Computed values

Compound & System & Method & Remark & ²⁹Si isotropic hyperfine coupling constant [MHz] & Silicon-29 dipolar hyperfine coupling constant (A∥ − A$_{iso}$)/2 [MHz] \\
\hline
4H-carborundum & pair made of Sc incorporated on the Si sublattice and O at an interstitial site, 4H polytype, charge +1, spin 1, on the quasi-cubic site of Si, about C1 symmetry, nucleus: Si with 4 C at 1.85 to 1.88 Å, 3.76 Å from the atom with the most spin & PBEsol on HSE06 geometries & the ground state is unsure; the isotropic part lacks core polarization & 6.09 & -0.61 \\
diamond cubic elemental silicon & pair made of a substitutional Au dopant and a substitutional Se dopant, charge 0, spin 1/2, about Cs symmetry, nucleus: Si with 4 Si at 2.36 to 2.37 Å, 3.79 Å from the atom with the most spin, mean of 2 alike & r²SCAN on HSE06 geometries & sensitive to the k-mesh; the isotropic part lacks core polarization & -25.3 & -3.64 \\